Computed values

compound & space group & theory & atomic volume [Å^3/atom] \\
\hline
CuIn & R-3m & WC & 17.5 \\